First-principles data

[PBEsol+U] GdIr2Si2 in I4/mmm: DOS near E_F (about ±0.4 eV) = 0.338 states/eV per atom, largest local magnetic moment (spin contribution) = 6.927 μ_B
[GGA-PBEsol] Ga5P4As in I-4m2, #119: cell volume per atom = 20.6 Å³ per atom
[DFT-LDA] TaNi2Cu in P4/mmm, #123 (remark: doubtful: it includes the strain energy of another functional's geometry): formation energy per atom = -0.11 eV atom⁻¹
[HSE12s+SOC] Sc2HfCu in P4/mmm, #123, uniaxial strain ∥ [001]: +1%, transverse dimensions constant: theoretical band gap = 0.00 eV
[r2SCAN+rVV10] Mo2TiTe6 in C2/m, #12, in the unit cell of Zr2TiTe6: mean nearest-neighbor separation = 2.752 angstrom, ⟨d_NN⟩ (Mo site, 6-fold coordination) = 2.820 angstrom
[r²SCAN] Ti4NbV3Si4 in I-42m, #121: formation energy per atom = -0.68 eV atom⁻¹
[HISS+SOC] K2ZnPbO4 in P2/m, on the lattice of K2CdPbO4 (remark: doubtful: the k-points may have missed a band edge, or a crossing of bands): theoretical band gap = 3.22 eV
[GGA-PBEsol] PtAg in P-6m2, #187: cell volume per atom = 15.7 Å³ per atom
[GGA-PBEsol] LaRu2Sb2 in I4/mmm, #139: lowest zone-centre optic mode frequency (negative when imaginary) = 86.30 cm-1, e-ph resistivity at 300 K (I ∥ ab) = 66.74 micro-ohm cm, c-axis ρ_e-ph at 300 K = 19.55 micro-ohm cm, λ_e-ph = 0.452, electron mean free path at 300 K = 5.877 nm
[GGA-PBEsol] MgZn2CdS3Se in Cm, #8: formation energy per atom = -0.87 eV atom⁻¹
[GGA-PBEsol] SrIrRhS6 in P312, #149: theoretical density = 5.372 g/cm3, mean nearest-neighbor separation = 2.416 angstrom, a-axis length = 6.519 angstrom, c-axis lattice parameter = 4.830 angstrom, ⟨d_NN⟩ (S site, 2-fold coordination) = 2.364 angstrom
[GGA-PBEsol] WNb5C6 in P-6m2, #187: bulk modulus = 305 GPa